Y4Ag2ZnAl in R-3m, (10-10) surface, 7.3 Å film; HISS; calculated VBM–CBM gap: 0.00 eV
HfLa4As5(100) slab in No. 79, d_slab = 18.8 Å; HSE06; calculated VBM–CBM gap: 0.00 eV
IrFe4, (110) film, ~9 Å slab cut parallel to the {310} planes of the cubic parent structure; PBEsol; calculated VBM–CBM gap: 0.00 eV
NiCuAl3, (11-20) film, about 8 Å thick, with In for the outermost Al; HSE06; calculated VBM–CBM gap: 0.00 eV
Mo2Nb2CN3(110) slab in No. 10, d_slab = 12.7 Å; r2SCAN; calculated VBM–CBM gap: 0.00 eV
GaSc3Y2N6(100) slab in No. 12, d_slab = 13.7 Å; HISS; calculated VBM–CBM gap: 2.03 eV
ordered RuGe0.5Sn0.5(110) slab in No. 123, d_slab = 8.7 Å; HSE06; calculated VBM–CBM gap: 0.00 eV
Cu2NiMn(100) slab in No. 139, d_slab = 7.0 Å; HSE12s; calculated VBM–CBM gap: 0.00 eV